Computed values

Cd2GeSiAs4(116) in I-4, no. 82 was studied in r²SCAN+rVV10, where its surface energy equals 0.82 J/m2.
The (10-11) facet of Ta-Ni-Be compound Ta2NiBe16 in R3m, no. 160 (spin-unpolarized) was studied in r2SCAN, where its surface energy equals 2.83 J/m2.
Within r2SCAN, the (111) surface of InB3O6 in C2 is found to have a surface energy of 0.59 J/m2.
bcc V(310) was studied in r2SCAN, where its surface energy equals 2.69 J/m2. When V (bcc, Im-3m) is measured, the mean surface energy is 2.5 J/m².
FeSbTe(100) in P2_1/c, no. 14 (spin-unpolarized) was studied in r2SCAN, where its surface energy equals 0.72 J/m2.
Ni2GaO5B(201) in Pbam, no. 55 was studied in r²SCAN+U, where its surface energy equals 1.19 J/m2.
The (11-1) facet of BaSnS3 (barium tin sulfide) in P2_1/c, no. 14 was studied in r²SCAN+rVV10, where its surface energy equals 0.51 J/m2.
Within r²SCAN+rVV10, the (11-20) facet of Zr-Cu-Bi compound Zr5CuBi3 in P6_3/mcm, no. 193 is found to have a surface energy of 1.47 J/m2.